| formula | case | functional | remark | spin-up minus spin-down s-electron count in the atomic PAW sphere [electrons] | atomic p spin population (PAW sphere) [electrons] | spin-up minus spin-down d occupation in the atom's PAW sphere [electrons] |
|---|---|---|---|---|---|---|
| amorphous In-Ga oxide (In:Ga = 1:1) | In atom (neighbours O at 2.01, 2.06, 2.09, 2.27 and 2.54 Å; nearest metal Ga at 3.30 Å; 3.92 Å from the defect) at an O vacancy holding one H (charge 0; as H on metal; the missing O was bonded to 1 In and 2 Ga; nearest metals In at 1.6 Å, Ga at 2.0 Å, Ga at 2.7 Å, Ga at 3.5 Å and In at 3.7 Å) | LAK on r²SCAN geometries | a learned potential made the glass; this form is never the stable one in HSE06 | 0.002 | 0.001 | 0.001 |
| a-InGaZnO₄ at a low density of 4.75 g/cm³ | In atom (neighbours O at 2.04 and 2.05 Å; nearest metal Zn at 3.19 Å; 2.96 Å from the defect) with the most spin in its sphere at an O vacancy holding one H (charge 0; as H on metal; the missing O was bonded to 2 In and 1 Ga; nearest metals Ga at 1.8 Å, In at 2.0 Å, In at 3.0 Å, Zn at 3.1 Å and In at 3.8 Å) | LAK on r²SCAN geometries | a learned potential made the glass; this form is never the stable one in HSE06 | 0.206 | 0.102 | -0.005 |